First-principles data

reaction Mo(CH2CHCH2)Cp(CO)2* → MoCp(CO)2* + CH2CHCH2* on Mo(110) precovered with 11.4 H per nm², 1.75 nm² surface supercell / rev-vdW-DF2 (remark: this method missed its lab check on clean surfaces' barriers; an adsorbed state may be short-lived; the path may rise further; only an estimate, as no saddle converged) / transition-state energy relative to the adsorbed reactant: 0.24 eV
CH2NH(a) → CHNH(a) + H(a) on the Ni(111) facet / rev-vdW-DF2 (remark: this method missed its lab check) / transition-state energy relative to the adsorbed reactant: 0.27 eV / saddle-point energy with respect to the gaseous reactant: -1.08 eV
reaction Ru(dmbd)(CO)3* → Ru(dmbd)(CO)2* + CO* on Ru(0001) precovered with 7.5 O per nm², 1.59 nm² cell, dmbd: 2,3-dimethylbutadiene / r²SCAN+rVV10//rev-vdW-DF2 (remark: the same calculation in rev-vdW-DF2 missed its lab check on clean surfaces' barriers; an adsorbed state may be short-lived) / transition-state energy relative to the adsorbed reactant: 0.32 eV
decomposition SiI3CH2CHCH2* → SiI2CH2CHCH2* + I* over Si-terminated PtSi(011), indexed with b < a < c / rev-vdW-DF2 (remark: this method missed its lab check; the barrier may be too low, as DFT didn't follow the whole path) / transition-state energy relative to the adsorbed reactant: 0.34 eV / saddle-point energy with respect to the gaseous reactant: -1.69 eV
dissociation of adsorbed IrF into adsorbed Ir and adsorbed F on Al/Ir-terminated IrAl(110) / optB88-vdW//rev-vdW-DF2 (remark: the same calculation in rev-vdW-DF2 missed its lab check) / transition-state energy relative to the adsorbed reactant: 1.00 eV
decomposition of adsorbed CHCO to adsorbed CH and adsorbed CO on the Ir(211) surface / r²SCAN+rVV10//rev-vdW-DF2 (remark: the same calculation in rev-vdW-DF2 missed its lab check) / transition-state energy relative to the adsorbed reactant: 0.60 eV
dissociation of SiH3Br* into SiH3* and Br* on Si-terminated hexagonal MoSi2(10-11) / r²SCAN+rVV10//rev-vdW-DF2 (remark: the same calculation in rev-vdW-DF2 missed its lab check; the saddle is mainly another motion than the bond's breaking; further bonds break past the saddle) / transition-state energy relative to the adsorbed reactant: 0.22 eV / saddle-point energy with respect to the gaseous reactant: -0.17 eV
surface reaction MoO2Cl(ads) → MoOCl(ads) + O(ads) on the Mo/N-terminated (001) plane of β-Mo2N / RPBE//rev-vdW-DF2 / transition-state energy relative to the adsorbed reactant: 1.00 eV